NaAuTe (space group P63mc)
functional: HSE12s
calculated VBM–CBM gap: 0.00 eV

CdPb2As2 (space group R-3m)
functional: rev-vdW-DF2
volume: 26.9 Å^3/atom

Hf3Mn2In (space group Cmmm)
functional: HSE06 hybrid DFT
remark: doubtful: a missing or small moment may come from starting with too little spin, or none
ΔEf: 0.34 eV/atom

CsRbK₂Au₂P₂ (space group Pm, no. 6)
functional: HSE06 hybrid DFT
ω_max(Γ) of the simulation cell: 306.2 cm^-1
mixing energy relative to RbKAuP and CsKAuP in the P21/m structure: 3.325 meV per atom

HgTl₂SnI₄ (space group C2/m, no. 12)
functional: HSE06 hybrid DFT
remark: doubtful
hole effective mass (harmonic mean over directions): 0.671 m0

In₄As₂NP (space group Cm, no. 8), at 1 GPa
functional: optB88-vdW
calculated VBM–CBM gap: 0.00 eV

In₂GaSe₃ (space group C2/m, no. 12)
functional: rVV10
ΔEf: -0.48 eV/atom

marcasite FeS2 (space group Pnnm), at 2 GPa
functional: DFT (PBEsol)
bulk modulus B: 183 GPa
experiment: FeS2 (marcasite, Pnnm) at ambient pressure: bulk modulus 146.5 GPa (298 K, DAC XRD compression)

PNO₂F₆ (space group Cmmm, no. 65), at 0.5 GPa
functional: rVV10
remark: doubtful: two programs disagree under rVV10
volume: 11.6 Å^3/atom

Ga₃AlB₃N₇ (space group R3m, no. 160), at 12 GPa
functional: revTPSS
calculated direct band gap: 3.402 eV

LiZnNO₄ (space group I4̄, no. 82)
functional: HSE06 hybrid DFT
crystallographic density Dx: 3.417 g/cc
mean distance to the closest neighbouring atom: 1.531 angstrom
a: 4.669 angstrom
lattice constant c: 6.703 angstrom
mean distance between the nitrogen site and the 4 closest atoms: 1.360 angstrom

CrRh3 (space group Pm-3m)
functional: r2SCAN meta-GGA
a: 3.785 angstrom
crystallographic density Dx: 11.04 g/cc
mean distance to the closest neighbouring atom: 2.676 angstrom

CaAg2SnSe4 (space group I-4)
functional: PET-OMat-S (machine-learned potential)
bulk modulus B: 38 GPa

PtNiS4 (space group C2/m)
functional: r2SCAN+D3(BJ)
ΔEf: -0.45 eV/atom

ordered Sn₀.₅Ge₂.₅N₄ (space group Pm, no. 6)
functional: DFT-LDA
effective mass of electrons: 0.26 m0

In2Al2PSb3 (space group P3m1)
functional: r2SCAN meta-GGA
DOS near EF (about ±0.2 eV): 0.036 states/eV per atom